compound, case, method, bond distance between the iridium centre and the carboxyl O donor atom [Å], shortest Ir–OH2 bond length [Å], length of the longest iridium–water bond [Å]
[Ir(C₂H₃O₂)(H₂O)₅]²⁺(aq), "octahedral, singlet, ligand bound by 1 carboxyl O; ligand, in any protonation state: acetate", B3LYP-D4/C-PCM with no outer waters, 2.021, 2.050, 2.093